Calculated properties

Q: What does r2SCAN meta-GGA give for BeTe in P42/mnm?
A: The D_calc is 4.760 g/cm³, the average nearest-neighbor distance is 2.430 Å, the a is 6.889 Å, the c is 4.016 Å and the avg. distance from Te to its 4 NNs is 2.456 Å.
Experimentally, BeTe (zincblende, F-43m) has a density of 5.09 g/cm³ (calculated (X-ray) density).

Q: What does DFT (PBEsol) give for SnHg2TeSSe in P21 (at 3 GPa)?
A: The D_calc is 8.939 g/cm³, the average nearest-neighbor distance is 2.694 Å, the smallest first-neighbour distance of sulfur is 2.580 Å, the largest S–ligand distance in the first coordination shell is 2.865 Å and the volumetric strain is -22.07 %.

Task: estimate the HSE06 hybrid DFT result for the thallium cadmium indium iodide TlCdInI₆ in P312, #149.
Answer: D_calc 5.040 g/cm³, average nearest-neighbor distance 3.009 Å, a 7.638 Å, c 7.781 Å and avg. distance from I to its 2 NNs 2.967 Å

Q: What does r2SCAN meta-GGA give for In₄P₃Bi in Amm2, #38?
A: The D_calc is 5.516 g/cm³, the average nearest-neighbor distance is 2.606 Å, the a is 4.306 Å, the b lattice parameter is 8.674 Å, the c is 12.27 Å and the mean distance between the phosphorus site and the 4 closest atoms is 2.604 Å.

Q: What does r2SCAN meta-GGA give for the yttrium scandium sulfide YScS₂ in P4/mmm, #123?
A: The D_calc is 4.194 g/cm³, the average nearest-neighbor distance is 2.695 Å, the avg. distance from Sc to its 6 NNs is 2.696 Å and the avg. distance from Y to its 6 NNs is 2.696 Å.

Task: estimate the r2SCAN meta-GGA result for caesium tin chloride in Pnma, #62.
Answer: D_calc 3.654 g/cm³, average nearest-neighbor distance 2.843 Å, a 9.110 Å, b lattice parameter 4.297 Å, c 16.62 Å and mean Cl NN distance 2.746 Å
Experimentally, CsSnCl3 (monoclinic, P21/c) has a density of 3.45 g/cm³ (single crystal, directly measured density).

Task: estimate the DFT (PBEsol) result for the Ru-Cu compound RuCu in P4/mmm, #123.
Answer: D_calc 10.91 g/cm³, average nearest-neighbor distance 2.536 Å, a 2.536 Å, c 3.897 Å and mean distance between the copper site and the 12 closest atoms 2.611 Å

Task: estimate the r2SCAN meta-GGA result for the Ba-Sr-Ca-Zn compound BaSr₂CaZn in P4/mmm, #123.
Answer: D_calc 2.896 g/cm³, average nearest-neighbor distance 3.339 Å, a 6.307 Å, c 6.026 Å and mean distance between the zinc site and the 6 closest atoms 3.107 Å

Q: What does r2SCAN meta-GGA give for Sr2Zn2BiSbF2 in P4mm?
A: The D_calc is 6.277 g/cm³, the average nearest-neighbor distance is 2.633 Å, the a is 4.332 Å, the c is 9.510 Å and the mean distance between the strontium site and the 4 closest atoms is 2.523 Å.

Task: estimate the DFT (PBEsol) result for the calcium hafnium fluoride CaHfF₆ in C2/m, #12.
Answer: D_calc 3.609 g/cm³, average nearest-neighbor distance 2.031 Å, a 10.40 Å, b lattice parameter 6.004 Å, c 6.003 Å and lattice angle β of the conventional cell 125.3 °

Task: estimate the r2SCAN meta-GGA result for the barium bismuth tantalum oxide Ba₄BiTaO₈ in Cmmm, #65.
Answer: D_calc 7.128 g/cm³, average nearest-neighbor distance 2.233 Å, a 6.038 Å, b lattice parameter 13.48 Å, c 6.112 Å and mean distance between the tantalum site and the 6 closest atoms 1.995 Å

Q: What does r2SCAN meta-GGA give for the La-Pd-Zn compound La₂PdZn in Amm2, #38?
A: The D_calc is 7.002 g/cm³, the average nearest-neighbor distance is 2.969 Å, the a is 4.629 Å, the b lattice parameter is 4.019 Å, the c is 11.46 Å and the mean distance between the zinc site and the 9 closest atoms is 3.093 Å.

Task: estimate the r2SCAN meta-GGA result for the sodium aluminum sulfide NaAlS₂ in I-42d, #122.
Answer: D_calc 2.103 g/cm³, average nearest-neighbor distance 2.387 Å, a 6.280 Å, c 9.136 Å and mean distance between the sodium site and the 4 closest atoms 2.781 Å

Q: What does r2SCAN meta-GGA give for the bismuth scandium sulfide BiScS₃ in P2₁/m, #11?
A: The D_calc is 4.499 g/cm³, the average nearest-neighbor distance is 2.600 Å, the a is 6.456 Å, the b lattice parameter is 3.825 Å, the c is 10.55 Å and the mean distance between the scandium site and the 6 closest atoms is 2.596 Å.

Task: estimate the DFT (PBEsol) result for the Cu-Sn compound CuSn₂ in C2/m, #12.
Answer: D_calc 8.208 g/cm³, average nearest-neighbor distance 2.797 Å, a 5.386 Å, b lattice parameter 9.452 Å, c 5.464 Å and lattice angle β of the conventional cell 118.9 °

Q: What does r2SCAN meta-GGA give for the Sc-Hf-Nb compound ScHf₃Nb₂ in P-62m, #189?
A: The D_calc is 10.04 g/cm³, the average nearest-neighbor distance is 3.048 Å, the a is 5.452 Å, the c is 4.925 Å and the mean distance between the niobium site and the 12 closest atoms is 3.091 Å.

Q: What does r2SCAN meta-GGA give for the Mg-Nb-Cu compound Mg₂NbCu₃ in P4/mmm, #123?
A: The D_calc is 6.139 g/cm³, the average nearest-neighbor distance is 2.704 Å, the a is 2.915 Å, the c is 10.57 Å and the mean distance between the copper site and the 12 closest atoms is 2.780 Å.

Q: What does r2SCAN meta-GGA give for the Mg-Al compound Mg₃Al in Pm-3m, #221?
A: The D_calc is 2.007 g/cm³, the average nearest-neighbor distance is 3.080 Å, the a is 4.356 Å and the mean distance between the magnesium site and the 12 closest atoms is 3.080 Å.

Task: estimate the r2SCAN meta-GGA result for the lithium lead iodide Li₂PbI₄ in C2/m, #12.
Answer: D_calc 4.505 g/cm³, average nearest-neighbor distance 2.825 Å, a 14.99 Å, b lattice parameter 4.717 Å, c 7.803 Å and lattice angle β of the conventional cell 103.2 °

Task: estimate the HSE06 hybrid DFT result for RbCdYBr₅Cl in P1, #1.
Answer: D_calc 3.511 g/cm³, average nearest-neighbor distance 2.800 Å, a 7.152 Å, b lattice parameter 7.192 Å, c 7.609 Å and avg. distance from Br to its 2 NNs 2.798 Å

Task: estimate the r2SCAN meta-GGA result for the Lu-Pd compound LuPd in Cmcm, #63.
Answer: D_calc 11.21 g/cm³, average nearest-neighbor distance 2.836 Å, a 3.642 Å, b lattice parameter 10.30 Å, c 4.447 Å and mean distance between the lutetium site and the 7 closest atoms 2.916 Å

Q: What does r2SCAN meta-GGA give for NbW5V2 in I4/mmm?
A: The D_calc is 14.99 g/cm³, the average nearest-neighbor distance is 2.716 Å, the a is 6.265 Å, the c is 6.289 Å and the mean distance between the vanadium site and the 8 closest atoms is 2.716 Å.

Q: What does HSE06 hybrid DFT give for Ag₃C₃N₃Te₂S in Cm, #8?
A: The D_calc is 3.422 g/cm³, the average nearest-neighbor distance is 1.624 Å, the a is 8.022 Å, the b lattice parameter is 13.96 Å, the c is 6.545 Å and the lattice angle β of the conventional cell is 114.1 °.

Q: What does r2SCAN meta-GGA give for ordered HgS₀.₇₅Se₀.₂₅ in I4/mmm, #139?
A: The D_calc is 9.367 g/cm³, the average nearest-neighbor distance is 2.743 Å, the a is 5.599 Å, the c is 11.05 Å and the mean distance between the mercury site and the 6 closest atoms is 2.788 Å.